[GGA-PBEsol] orthorhombic Pt2GeSi (Pmn2_1), (010) in-plane biaxial strain of +1%: lattice constant a = 3.663 Å, lattice constant b = 5.646 Å, lattice constant c = 6.059 Å, density = 13.01 g/cm³, mean distance to the nearest neighbour = 2.455 Å, shortest distance from Pt to its first shell of neighbours = 2.419 Å
[PET-OMat-S (machine-learned potential)] tetragonal GePb2 (I-4m2): lowest optical phonon at the zone centre (negative if imaginary) = -25.03 cm⁻¹
[PBE+D3(BJ)] orthorhombic SbSBr (Pnma) (remark: without LO-TO splitting): highest zone-center phonon frequency = 313 cm⁻¹
[GGA-PBEsol] monoclinic SnSiO4 (P2_1), at the lattice parameters of GeSiO4: mean distance to the nearest neighbour = 1.736 Å, mean distance from the Sn site to its 4 nearest neighbours = 1.954 Å
[GGA-PBE] TiNbVN3 (P-6m2), P-6m2 order with 14% unlike pairs: density = 6.593 g/cm³, mean distance to the nearest neighbour = 2.134 Å, lattice constant a = 2.875 Å, lattice constant c = 16.45 Å
[CHGNet 0.3.0 (machine-learned potential)] PdNi (P-6m2), -0.75% biaxial strain in the (10-10) plane: volume = 13.3 Å³ per atom
[GGA-PBE] tetragonal Sr2TiPbO6 (strontium titanium lead oxide) (P4/mmm) (remark: doubtful): hole mass (harmonic mean over directions) = 0.548 m_e
[GGA-PBE] Ta3MoO6 (R3), +1% uniaxial strain along [0001]: density of states within about 0.2 eV of the Fermi level = 0.532 states/eV per atom